Computed values

formula & space group & theory & highest polar longitudinal frequency [cm-1] \\
\hline
triclinic AgBiFe$_2$O$_6$(O$_2$) & P1, no. 1 & PBEsol+U & 1000 \\
triclinic CaCoP$_2$O$_7$ & P$\bar{1}$, no. 2 & r2SCAN+U and HSE06 & 1242 \\
monoclinic potassium yttrium polyphosphate (KYP$_4$O$_{12}$) & P2$_1$, no. 4 & r²SCAN & 1337 \\
Sr2BiScO6 & P21/c & r²SCAN & 677 \\
trigonal LaZrSbO$_6$ & P$\bar{3}$1c, no. 163 & r²SCAN & 691 \\
orthorhombic barium yttrium sulfide BaY$_2$S$_4$ & Pnma, no. 62 & r2SCAN and r2SCAN+rVV10 & 349 \\
Sc4N2S3 & C2/m & r²SCAN & 795 \\
tetragonal ordered Mg$_{0.4}$Cd$_{0.2}$Zn$_{0.4}$S & I$\bar{4}$m2, no. 119 & r²SCAN & 416 \\